First-principles data

Si (Fd-3m), interstitial H at the 90° Shockley partial, Burgers vector 1/6⟨112⟩, line along ⟨110⟩, glide plane (111), core structure: glide set, with the double-period reconstruction, one defect per 15.4 Å of line by dielectric-dependent r2SCAN hybrid on r2SCAN geometries (remark: the same calculation in r2SCAN missed its lab check) -> binding energy to the dislocation (positive if they attract, charge +1) 0.43 eV
tetragonal Hf0.5Zr0.5O2:Lu,Ta (P42/nmc, 12.5% Lu and 12.5% Ta relative to all cations), 0 GPa, Hf12Zr12Lu4Ta4O64 quasirandom supercell, single configuration by PBEsol (remark: not checked against measurements) -> mean optical permittivity 5.34
amorphous SiO2 surface with Si-CH3 species at an areal density of 4.1 nm⁻², C atom (in CH3; bonded to 3 H, and to Si of the surface) of reacted GaMe3 (split into C2H6Ga (on O) and CH3 (on Si)), adsorbate coverage of 0.69 per nm² by r2SCAN ΔSCF on r2SCAN+rVV10 geometries (remark: not checked against measurements; one small patch, and a learned potential made the glass; other products may be lower) -> core-level C 1s binding-energy shift (relative to C bonded to 3 H and Ga in gaseous GaMe3) -0.30 eV, initial-state part of the C 1s shift (relative to C bonded to 3 H and Ga in gaseous GaMe3) 0.39 eV, final-state (screening) part of the C 1s shift (relative to C bonded to 3 H and Ga in gaseous GaMe3) -0.69 eV
Pt-substituted TaSi2(10-12) (Si-terminated, one Si → Pt, site depth 0.4 Å) by rev-vdW-DF2 (remark: this method missed its lab check on pure metals) -> substitution energy (Pt taken from solid Pt, Si returned to solid Si) 0.43 eV, segregation energy (from the like site 4.2 Å deep, negative if this site is favored) -0.48 eV
MoF6(ads) on clean Ir(111), adsorbed without dissociation, 0.98/nm² by vdW-DF2 (remark: partly dissociated, with a bond stretched by over 18%) -> shortest bond from adsorbate Mo to surface Ir 2.43 Å
In-substituted wurtzite AlN (8.33% cation-site substitution), 0 GPa, Al44In4N48 quasirandom supercell, single configuration by r2SCAN+rVV10 -> density 3.735 g/cm³, effective polar phonon frequency (perpendicular to c) 655 cm-1, effective polar phonon frequency (along c) 602 cm-1
bare α-Al2O3(0001), surface Al atom (bonded to 3 O, and to Cl of the adsorbate; 0.5 Å above the adsorbate-free surface's top heavy atom) beside reacted Cl2 (split into Cl (on O) and Cl (on Al)), coverage 0.73 per nm² by r2SCAN ΔSCF on r2SCAN+rVV10 geometries (remark: its lab check passed, but had no case like this; its calibration, in a metal, may not carry over; other products may be lower) -> core-level Al 2p3/2 binding energy (from the vacuum level of the adsorbate-free surface, calibrated to one measured line) 77.77 eV
initially clean amorphous InGaZnO4 with 0.9 O atoms per nm² each replaced by 2 Cl, 1.16 nm² supercell by r2SCAN+rVV10 (remark: from a provisional projection; one patch of a glass that a learned potential made) -> mean Cl-Zn ICOHP (added Cl bonded to 3 Zn) -1.28 eV, mean Cl-Zn bond order ICOBI (added Cl bonded to 3 Zn) 0.18
amorphous HfO2 with 6.7 OH per nm², after replacing 5.0 OH per nm² by Cl, 1.20 nm² cell by HSE06//r2SCAN+rVV10 (remark: a rebuilt layer, which a real surface needn't reach; one patch of a glass that a learned potential made) -> highest occupied level of the slab (relative to vacuum) -8.32 eV, lowest unoccupied level of the slab (relative to vacuum) -3.02 eV
NiAl (Pm-3m), W migration by the vacancy mechanism, on Ni's site, paired with a vacancy of Ni by PBEsol on r2SCAN geometries (remark: the same calculation in r2SCAN missed its lab check; an upper bound) -> activation energy of diffusion at a fixed vacancy concentration 2.57 eV
polar o-ZrO2 co-doped on the cation sublattice with In (3.12%) and Ta (3.12%), fully relaxed, one Zr30InTaO64 SQS, uniform shift-across (SA) switching path through Pbcm, O passing through the cation planes by r2SCAN+rVV10 -> volume per cation site (at the transition state) 33.00 Å³, calculated band gap (at the transition state) 4.3 eV
t-phase (P42/nmc) ZrO2 with La and Ge dopants on 6.25% and 3.12% of the cation sites and compensating vacancies on 1.56% of the O sublattice, 0 GPa, Zr29La2GeO63 quasirandom supercell, single configuration by r2SCAN+rVV10 (remark: this method missed its lab check) -> energy relative to the polar Pca21 phase -36.1 meV per formula unit